KRhAs2O7 in P-1 by r2SCAN → 4p orbital population per As atom (occupied states) 1.2, VBM-referenced center of mass of the occupied As 4p partial DOS -6.30 eV, 2p orbital population per O atom (occupied states) 4.9, VBM-referenced center of mass of the occupied O 2p partial DOS -4.09 eV
tetragonal As3MgRh4Y2 in P-4m2 by r2SCAN → 4d orbital population per Y atom (occupied states) 2.0, mean energy of the filled yttrium 4d states measured from the Fermi level -2.80 eV, 4d orbital population per Rh atom (occupied states) 8.4, mean energy of the filled rhodium 4d states measured from the Fermi level -2.84 eV, 4s orbital population per As atom (occupied states) 1.5, mean energy of the filled arsenic 4s states measured from the Fermi level -12.20 eV
rhombohedral B2H8KRb in R-3m by r2SCAN shifted to the HSE06 gap → index of refraction at 589 nm for light polarized perpendicular to the c-axis 1.53, refractive index nc at 589 nm 1.52
hexagonal As7Cu9Mn3Pr2 in P-6 by r2SCAN → g(EF) 0.084 per eV per atom
NiRh5Se8 in F-43m by r2SCAN → magnetic moment per atom 0.00 μB/atom
tetragonal Cl2GeI2Rb2 in I4/mmm by r2SCAN+rVV10 → effective mass of electrons 0.34 mₑ
monoclinic Ga2IrSr2 in C2/m by r2SCAN → single-crystal elastic constant C46 5.3 GPa
orthorhombic Co3GeMn2 in Cmmm by r2SCAN → Mn 3d projected DOS at the Fermi level (states/eV per Mn atom) 0.48, Co 3d projected DOS at the Fermi level (states/eV per Co atom) 0.53, Ge 4s projected DOS at the Fermi level (states/eV per Ge atom) 0.029, Ge 4p projected DOS at the Fermi level (states/eV per Ge atom) 0.13
orthorhombic LaLiN3Pa in Cmcm by r2SCAN → energy separation between the two highest valence bands 0.00 eV
rhombohedral CaCr2HfO6 in R3 by r2SCAN+U → pressure coefficient of the band gap dE_g/dP 15.9 meV/GPa, computed band gap volume deformation potential -2.71 eV, computed hydrostatic deformation potential of the lowest direct gap (dE/d ln V) -2.74 eV, d ln M/d ln V 0.22, bulk modulus −V(∂P/∂V) 171 GPa
rhombohedral C3OSe4Y8 in R-3m by r2SCAN → imaginary part of the dielectric constant due to interband transitions at 0.5 eV 4.1, imaginary part of the dielectric constant due to interband transitions at 0.75 eV 1.1, imaginary part of the dielectric constant due to interband transitions at 1 eV 0.97, imaginary part of the dielectric constant due to interband transitions at 1.25 eV 0.66, imaginary part of the dielectric constant due to interband transitions at 1.5 eV 0.71, imaginary part of the dielectric constant due to interband transitions at 2 eV 5.3
Ca2Ni4As3P in P-4m2 by r2SCAN → λ_dip (reflectance) 440 nm, reflectance at the dip 30 %
C12H15BrN2O2 in P21/m by r2SCAN+rVV10 → ΔE_hull 329 meV/atom, cohesive energy (E_coh) 4.58 eV/atom, density ρ 1.80 g/cm^3
monoclinic CrF4Mn in P21/c by r2SCAN+U → K/G 3.16, longitudinal elastic wave velocity (vl) 5.51 km/s, shear sound velocity 2.60 km/s, mean sound speed 2.93 km/s, Debye temperature (ΘD) 370 K, minimum lattice thermal conductivity κ_min 1.1 W/mK
monoclinic AgBiO2 in P21/m by r2SCAN+rVV10 → single-crystal elastic constant C11 46.8 GPa, single-crystal elastic constant C12 27.6 GPa, single-crystal elastic constant C13 34.4 GPa, single-crystal elastic constant C22 121 GPa, single-crystal elastic constant C23 37.8 GPa, single-crystal elastic constant C33 84.0 GPa
orthorhombic B7Sc3W in Cmcm by r2SCAN → average partial charge on scandium by Bader partitioning 1.60 e, average partial charge on tungsten by Bader partitioning 0.85 e, average partial charge on boron by Bader partitioning -0.81 e